First-principles data

When a Zn atom (bonded to 4 O; 3.31 Å from the defect) at an O vacancy with one H 2.3 Å away (charge -1; as H on metal; the missing O was bonded to 1 In and 4 Zn; the metals nearest to the vacant site are Zn at 1.5 Å, Zn at 1.7 Å, Zn at 2.0 Å, Zn at 2.4 Å and In at 2.4 Å) in amorphous InZnO_x (In/Zn = 1/5) is calculated with LAK on r2SCAN geometries (remark: such values missed their lab check; a learned potential made the glass; it may ionize in a larger cell; metals trap two of the electrons, and in HSE06 such forms are almost never as stable as charge +1), the C_Q (e²qQ/h) of ⁶⁷Zn is -11.0 MHz.
We ran DFT-LDA on a CuInP2S6-type monolayer of AgSbP2Se6 (uniform polarization reversal at fixed lattice) (remark: not checked against measurements) and found that its switching barrier is 68.39 meV per 10-atom cell.
We ran HSE on Pd on Si's site in beta-Si3N4 (P63/m) (charge -1, spin 3/2, about Cs symmetry, nucleus: N with 2 Si at 1.66 to 1.67 Å and 1 Pd at 2.01 Å, 2.01 Å from the atom with the most spin, mean of 2 alike) (remark: the ground state is unsure) and found that its ¹⁴N HFC principal value A$_{ii}$ (lowest in magnitude) is 6.54 MHz, its ¹⁴N principal hyperfine coupling constant (middle by magnitude) is 8.04 MHz, its largest-magnitude principal value of the ¹⁴N hyperfine tensor is 16.8 MHz and its core spin-polarisation contribution to the ¹⁴N Fermi contact term is -3.98 MHz.
When the reaction NH* + O* → OH* + N* on Al-terminated NiAl(100) is calculated with harmonic transition-state theory on r2SCAN+rVV10//rev-vdW-DF2 (remark: the same calculation in rev-vdW-DF2 missed its lab check on barriers), the log₁₀(k$_{1}$/s⁻¹), forward step, per site with θ = 1 for each adsorbed reactant, T = 200 °C is 1.0, the log₁₀(k$_{1}$/s⁻¹), forward step, per site with θ = 1 for each adsorbed reactant, T = 300 °C is 3.0, the log₁₀(k$_{1}$/s⁻¹), forward step, per site with θ = 1 for each adsorbed reactant, T = 400 °C is 4.4 and the log10 of the reverse rate coefficient in s⁻¹ per surface site at 300 °C, for unit coverages of the reacting species is 2.7.
When the reaction GaCl3(g) → GaCl2* + Cl* (dissociative adsorption; GaCl2 goes to the In atom and Cl to the N atom) at two top atoms that face each other across a trough (bare In and bare N) on clean InN(10-10) (1.61 nm² cell) is calculated with r2SCAN+rVV10 (remark: a carrier lies partly on the slab's underside), the Ga-In distance in the product between the atoms that were meant to bond is 3.28 Å and the length of the newly formed Cl-N bond in the product is 1.79 Å.
We ran RPBE on rescaled r2SCAN geometries on a pair of substitutional copper (replacing ruthenium) and interstitial hydrogen atoms in Ru (P6$_{3}$/mmc) (96-site supercell, 4.27 Å apart, sharing 1 host neighbour, H beside 6 Ru) (remark: not checked against measurements) and found that its E$_{b}$ (positive if bound) is -0.006 eV.
When the reaction Al(N(CH3)2)(acac)* → Al(N(CH3)2)* + acac* on Al-terminated Ni2Al3(10-11) (acac: acetylacetonate) is calculated with r2SCAN+rVV10//rev-vdW-DF2 (remark: this method puts whole depositions too far uphill), the ΔE$_{rxn}$ (species adsorbed separately) is 0.32 eV.
When SiH$_{3}$Cl adsorbed on Si-terminated NbSi$_{2}$(10-12) precovered with 6.5 Br per nm² (1.53 nm² cell) is calculated with RPBE//rev-vdW-DF2 (remark: the same calculation in rev-vdW-DF2 missed its lab check on clean surfaces; the surface itself rearranges; an adsorbed state may be short-lived; it binds differently on the clean surface), the E$_{ads}$ − E$_{ads}$(clean surface), positive if weaker is 0.43 eV.
We ran DD-PBE0 on HSE06 geometries on the nitrogen–lithium complex (N$_{\mathrm{O}}$–Li$_{\mathrm{i}}$) in monoclinic HfO$_{2}$ (charge -1, spin 1/2, on the O site with 4 Hf at a mean 2.20 Å, about C1 symmetry, nucleus: Hf with 7 O at 2.04 to 2.26 Å, 5.76 Å from the atom with the most spin) (remark: hardly checked against measurements for such a metal; this charge is never the stable one; the orbital term is left out, and may be large; the isotropic part lacks core polarization) and found that its isotropic component of the ¹⁷⁷Hf hyperfine tensor is 16.5 MHz and its ¹⁷⁷Hf anisotropic hyperfine parameter b (A∥ = a + 2b) is -0.55 MHz.
We ran r2SCAN+rVV10 on the reaction O-GaCl2* + H2O → O-GaCl(OH)* + HCl (co-reactant's ligand exchange; following O-H* + GaCl3 → O-GaCl2* + HCl; the grafted Ga is bonded to one O and one OH of the surface) on α-cristobalite SiO$_{2}$(101) with a single-silanol density of 4.9 nm⁻² (1.63 nm² cell) and found that its ΔZPE‡ relative to the adsorbed pre-reaction complex is -0.02 eV, its ΔE$_{ZPE}$ of the TS, referenced to infinitely separated reactants is 0.06 eV, its ΔZPE_ads (pre-reaction state) is 0.08 eV and its zero-point energy correction to the reaction energy (separated reactants to separated products) is -0.06 eV.
When the titanium–oxygen complex (Ti$_{\mathrm{Zr}}$–O$_{\mathrm{i}}$) in monoclinic ZrO$_{2}$ (charge -1, spin 1/2, about C1 symmetry, nucleus: Zr with 8 O at 2.07 to 2.35 Å, 2.13 Å from the atom with the most spin) is calculated with PBEsol on HSE06 geometries (remark: this charge is never the stable one; the isotropic part is numerically unsure by about 3 MHz; the isotropic part lacks core polarization), the ⁹¹Zr Fermi contact term A$_{iso}$ is 12.8 MHz.
We ran r²SCAN on an O atom (bonded to 1 In, 2 Ga and 1 Zn; to 1 In, 2 Ga and 2 Zn without the defect; 3.96 Å from the defect) at an O vacancy with one H 2.3 Å away (charge -1; as H on metal; the missing O was bonded to 3 In and 1 Ga; the metals nearest to the vacant site are In at 1.9 Å, In at 1.9 Å, Ga at 2.1 Å, In at 2.6 Å and Ga at 3.6 Å) in amorphous InGaZnO4 (remark: such values missed their lab check; a learned potential made the glass; it may ionize in a larger cell; metals trap two of the electrons, and in HSE06 such forms are almost never as stable as charge +1) and found that its C_Q (e²qQ/h) of ¹⁷O is 2.44 MHz and its EFG tensor asymmetry is 0.49.
When a Mg adatom on Al(110) is calculated with GGA-PBEsol (remark: the same calculation in r2SCAN+rVV10 missed its lab check on metal adatoms), the adatom adsorption energy, E$_{ads}$ = E(slab+atom) − E(slab) − E(atom) is -1.733 eV.
We ran r²SCAN on Pca2₁ Hf$_{0.5}$Zr$_{0.5}$O$_{2}$ ((101) film at -2% biaxial strain, one quasi-random Hf16Zr16O64 cell, uniform polarization reversal with oxygen crossing the cation planes, through Pbcm) (remark: not checked against measurements) and found that its switching barrier E$_{b}$ is 139.7 meV per formula unit and its spontaneous polarisation along c, taken as half the switched charge is 66.9 μC/cm2.
We ran optB86b-vdW on a parallel bilayer of PtS2 on GaS sliding from AbbA BcA to AbbA CaB stacking (sites lettered from the bottom, anions in capitals, strained to a common lattice) (remark: not checked against measurements) and found that its peak interlayer shear stress (out of AbbA BcA stacking) is 426 MPa.
We ran HSE06//r2SCAN+rVV10 on the removal of one surface atom as InCl(g) on initially bare InP(110), after adsorbing 10.9 Cl per nm² (1.47 nm² cell) (remark: not checked against measurements; a rebuilt layer, which a real surface needn't reach; an upper bound) and found that its minimum removal energy over the sites sampled, any ligands coming from the surface is 1.44 eV.
We ran r2SCAN+rVV10 on the reaction H(surface) + 1/2 F2(g) → F(surface) + 1/2 H2(g) on Ge(111):H (one H per top Ge atom) after 4.8 nm⁻² of the H is displaced by F (1.25 nm² cell) (remark: this method missed its lab check on metals) and found that its mean ΔE$_{rxn}$ from zero up to this coverage is -3.16 eV.
We ran LAK ΔSCF on r2SCAN geometries on an O atom (of a hydroxyl; neighbours Zn at 1.98 Å (which has 4 O), In at 2.17 Å (6 O); H at 0.968 Å; 0.97 Å from the defect) at interstitial H (charge -1; as a hydroxyl; nearest metals Zn at 2.4 Å, In at 2.7 Å, In at 3.1 Å, Ga at 3.1 Å and Ga at 3.2 Å) in amorphous InGaZnO_x (In/Ga/Zn molar ratio 4/1/1) (remark: a learned potential made the glass; it may ionize in a larger cell; metals trap two of the electrons, and in HSE06 such forms are almost never as stable as charge +1; includes a lasting rearrangement of the glass; without the cell's charged background, about 0.2 eV higher per unit of positive charge) and found that its ΔBE(O 1s) relative to the O mean in the defect-free film is 1.07 eV.
When Be on Al's site in alpha-Al2O3 (R-3c) (net spin 1 μB at charge 0 and 0 μB at charge -1) is calculated with r²SCAN (remark: such energies were too low in their lab check), the vertical transition energy for radiative electron capture, initial charge state 0 is 5.45 eV and the vertical optical ionization energy, hole to the valence band, initial charge state 0 is 1.70 eV.
When Fe at the Cu(111)/TiN(111) coincidence interface with Ti-terminated TiN (one solute atom per 0.66 nm², matched at 4:3 surface cells, rotated by 30°, TiN strained by -2.4% and -2.4%) is calculated with r²SCAN (remark: not checked against measurements; an idealized interface, with no sites tried inside the TiN; the conductor would break within itself first), the free-surface segregation energy of a substitutional solute in bulk copper, segregated to the TiN fracture surface (negative if bound) is 0.21 eV.
We ran PBEsol ΔSCF on HSE06 geometries on an O atom (bonded to 1 H at 0.98 Å, 2 Al at 1.97 to 2.08 Å and 1 Ga at 1.98 Å; bonded to the added H; 0.8 Å into the amorphous Al2O3 from the interface at the Ga face (0001) of GaN) at an O vacancy with added 2 H (charge +2; 0.9 Å into the amorphous Al2O3 from the interface at the Ga face (0001) of GaN) in a stack of Al2O3 on GaN(0001) (remark: atoms' shifts narrowly missed their lab check; one small model of the interface; the glass has partly ordered) and found that its O 1s chemical shift from the average binding energy in the bulk-like region of the amorphous Al$_{2}$O$_{3}$ in the absence of the defect is 2.24 eV, its initial-state O 1s CLS vs. the mean line of the defect-free a-Al$_{2}$O$_{3}$ interior is 2.49 eV and its final-state contribution to the O 1s core-level shift relative to the mean line inside defect-free amorphous Al$_{2}$O$_{3}$ is -0.25 eV.
When [WO(C$_{6}$H$_{6}$O$_{7}$)(OH)(H$_{2}$O)] in aqueous solution (distorted octahedral, doublet, ligand bound by 1 alcohol OH and 2 carboxyl O, protonated at carboxyl O and coordinated alcohol O; ligand, in any protonation state: citrate) is calculated with ωB97M-V/SMD//B3LYP-D4 with no outer waters, the W charge in Knizia's intrinsic atomic orbital scheme is 1.92 e, the intrinsic atomic orbital (IAO) charge of the citrato ligand is -1.10 e, the IAO charge on the hydroxide ligand is -0.44 e, the IAO atomic charge of the oxido ligand is -0.64 e, the IAO charge on the water ligand is 0.26 e and the IAO partial charge of the most positively charged hydrogen atom is 0.459 e.
We ran r2SCAN+rVV10 on one S atom on suspended graphene containing a double vacancy with its 4 rim C atoms replaced by N (remark: r2SCAN+rVV10 missed the one such barrier measured; the atom falls into the opening, which then holds it; a hop in from further out wasn't calculated; leaving the opening costs more) and found that its E$_{a}$ for sheet penetration from the landing site is 0.00 eV.
When Si randomly substituted for Ca in CaSi$_{2}$ (calcium silicide) (R-3m) (6.1 per 100 lattice sites, or 18% of the Ca sites) is calculated with GGA-PBEsol (remark: many defects may have changed form on relaxing; not fully relaxed), the typical Ca–Ca nearest-neighbor distance is 3.77 Å, the typical separation of Ca from its nearest Si neighbour is 2.92 Å and the typical Si–Si nearest-neighbor distance is 2.38 Å.